DFT results

- LiIn2PS2 [I-4m2], carriers: holes, per-atom: 0.1: r²SCAN r2SCAN superconducting transition temperature at a doping of 0.1 holes per atom 0.2 K, r2SCAN-based critical temperature for superconductivity in anisotropic theory under p-type doping of 0.1 holes per atom 0.2 K, λ (r2SCAN, 0.1 holes/atom) 0.36, r2SCAN ω_ln for hole doping of 0.1 per atom 10.7 meV
- Nb2MoO8 [P1, No. 1]: r²SCANh static ε_r 21.2
- Cu2ZnGeTe3Se [Cm, No. 8]: r²SCAN+rVV10 heat of formation -0.25 eV atom⁻¹
- RbTlO2 [R-3m, No. 166]: HSE06 theoretical energy band gap 2.04 eV
- monoclinic nickel(II) tungstate: Boltzmann equation in r²SCAN proportion of the phonon thermal conductivity due to interband tunnelling at 300 K in r2SCAN 3.32 %, mean phonon Γ/ω (r2SCAN, 300 K) 1.7 %
- V3Re [Fm-3m, No. 225], gap: HSE06: r²SCAN, with independent particles layer thickness d (OD = 3, λ = 193 nm) 40 nm, n_film(193 nm) 0.75, extinction coefficient k of the film at 193 nm 2.83
- Mg3MnO4 [Cmmm, No. 65]: r²SCAN+U theoretical direct band gap 3.06 eV
- OsAl2 [I4/mmm]: HSE06+D3 theoretical direct band gap 2.17 eV, theoretical band gap with SOC 1.07 eV, density ρ 10.22 g/cc, decomposition energy (negative if stable) -123 meV per atom
- Cd4TeSe3 [Pmm2, No. 25]: B3LYP (remark: without LO-TO splitting) highest-frequency Γ mode without LO–TO splitting 174 1/cm
- Ti2NbO6 [P-31m, No. 162]: r²SCAN, for the best-conducting or the mean polarisation lowest plasmon excitation energy (polarization-averaged or polarized along the best-conducting direction) 1.29 eV
- Fe13Ge3 [Pm-3m]: OFR2 site magnetic moment (max.) 2.52 μB, magnetic polarization J 1.76 T, magnitude of the spin polarisation of the Fermi-level density of states 35 %, energy change from FM to the most stable non-FM ordering 56 meV per magnetic atom
- ZnTiNb2O8 [C2/c], gap: G0W0: the Bethe-Salpeter equation (on r²SCAN's bands, from G0W0's gap) theoretical first bright exciton energy (based on the G0W0 gap) 4.23 eV